crystal, symmetry, system, functional, remark, result
P4 Pd1 Sr3, Immm, "Ca substituting for Sr (CaSr) (8-fold site), 1 out of 12", r2SCAN, -, density of states within about 0.4 eV of the Fermi level 0.258 states/eV per atom
C5 Ti8, R-3m, "Zr substituting for Ti (ZrTi) (4-fold site), 12.5% Zr substitution", LDA, -, density of states within about 0.4 eV of the Fermi level 0.555 states/eV per atom
YRh7, Fm-3m, "neutral Y vacancy, 32-atom cell", MN15-L, -, density of states within about 0.4 eV of the Fermi level 1.078 states/eV per atom
Pd1 Pt1 Sb2, P-3m1, -, HISS, -, density of states within about 0.4 eV of the Fermi level 0.353 states/eV per atom
In2 Ti1 Zn1, P4/mmm, "Mn substituting for Ti (MnTi), 25% Mn substitution", HSE12s, "doubtful: the cells may be in different spin or electronic states, so their differences needn't come from the stated change", density of states within about 0.4 eV of the Fermi level 0.295 states/eV per atom
Al1 Pt3, Pm-3m, "Mo substituting for Al (MoAl), 1 out of 8", r2SCAN, -, density of states within about 0.4 eV of the Fermi level 0.524 states/eV per atom
C4 Ge3 Si7, P1, "B substituting for C (BC) (site 1 of 4), 1 out of 8", BEEF-vdW, -, density of states within about 0.4 eV of the Fermi level 0.118 states/eV per atom
In4 Mg1 Mn1 S8, R3m, -, r2SCAN, not the ground state, density of states within about 0.4 eV of the Fermi level 0.059 states/eV per atom; spin polarisation near the Fermi level 95.32 %; largest spin moment on one atom 4.371 μB
LaY5Al4, P4/mmm, -, r2SCAN+SOC, -, density of states within about 0.4 eV of the Fermi level 0.640 states/eV per atom
Ti4WGe3, C2/c, "neutral Ge vacancy (next to 8 Ti and 2 W), 32-atom cell", r2SCAN, -, density of states within about 0.4 eV of the Fermi level 0.789 states/eV per atom
Cu1 Ga2 Pd3, Ibam, -, r2SCAN, -, density of states within about 0.4 eV of the Fermi level 0.251 states/eV per atom
CaLa6Te8, I4/mmm, "neutral Te vacancy (5-fold site), 30-atom cell", HSE06, -, density of states within about 0.4 eV of the Fermi level 0.390 states/eV per atom
Nb6SnS8, P-3, "neutral O interstitial, 30-atom cell", vdW-DF-cx, -, density of states within about 0.4 eV of the Fermi level 0.277 states/eV per atom
Ba1 Ga1 Ir1 Sr1, Cm, -, HSE06, -, density of states within about 0.4 eV of the Fermi level 0.678 states/eV per atom
Ag7 Au2 Sn3, Amm2, "Hg substituting for Au (HgAu), 1 out of 6", HISS, doubtful, density of states within about 0.4 eV of the Fermi level 0.267 states/eV per atom
As3 Ca2 P1 Pd4, P-4m2, -, r2SCAN+SOC, -, density of states within about 0.4 eV of the Fermi level 0.441 states/eV per atom
Au1 Hf4 Rh1, P4/mmm, "neutral antisite Hf on the Rh sublattice (HfRh), 24-atom host supercell", r2SCAN, -, density of states within about 0.4 eV of the Fermi level 0.793 states/eV per atom
LaV2Si2C, P4/mmm, "neutral C vacancy, 24-atom cell", optB86b-vdW, -, density of states within about 0.4 eV of the Fermi level 0.745 states/eV per atom
Au3 Zn13, Amm2, "neutral antisite Au on the Zn sublattice (AuZn) (site 4 of 7), 32-atom host supercell", HSE06, doubtful, density of states within about 0.4 eV of the Fermi level 0.227 states/eV per atom
ZrTl2Ga, Fmmm, -, rev-vdW-DF2, -, density of states within about 0.4 eV of the Fermi level 0.379 states/eV per atom
C2 Ga1 Nb3, P6₃/mmc, "Sc substituting for Nb (ScNb) (3-fold site), 1 out of 24", r2SCAN+SOC, -, density of states within about 0.4 eV of the Fermi level 0.316 states/eV per atom
C15 TiCr₂, -, -, optB88-vdW+SOC, -, density of states within about 0.4 eV of the Fermi level 0.727 states/eV per atom
Ca1 Cu1 Ge2 Pt1, I-4m2, "Na substituting for Ca (NaCa), 1 out of 5", optB88-vdW, -, density of states within about 0.4 eV of the Fermi level 0.433 states/eV per atom
Ba1 Ni3 Zn2, P6/mmm, -, r2SCAN+rVV10, -, density of states within about 0.4 eV of the Fermi level 0.476 states/eV per atom
Cr3Si-type Nb₃Pt, -, -, HSEsol, -, density of states within about 0.4 eV of the Fermi level 0.877 states/eV per atom
Lu1 Zn12, C2/m, "In substituting for Zn (InZn) (10-fold site), 1 out of 24", HSE06, -, density of states within about 0.4 eV of the Fermi level 0.189 states/eV per atom
Zr3Ni2Si4, C2/m, -, r2SCAN, -, density of states within about 0.4 eV of the Fermi level 0.381 states/eV per atom
Hf1 In3 Pd12, P4/mmm, "Li substituting for Pd (LiPd) (site 2 of 5), 1 out of 24", HISS, -, density of states within about 0.4 eV of the Fermi level 0.237 states/eV per atom
In1 La7, Fm-3m, "Ga substituting for In (GaIn), 1 out of 4", PBEsol, -, density of states within about 0.4 eV of the Fermi level 1.354 states/eV per atom
Pd1 Zn3, C2/m, "neutral interstitial N (Nᵢ), 32-atom host supercell", PBEsol, -, density of states within about 0.4 eV of the Fermi level 0.269 states/eV per atom
As1 Se1 Ta1, Immm, -, PBEsol, -, density of states within about 0.4 eV of the Fermi level 0.539 states/eV per atom
Mn1 Ru1 Si1 Ti1, F-43m, "neutral interstitial C (Cᵢ), 32-atom host supercell", HISS, -, density of states within about 0.4 eV of the Fermi level 0.040 states/eV per atom; spin polarisation near the Fermi level 77.07 %; net spin moment of the cell 6 μB; largest spin moment on one atom 2.834 μB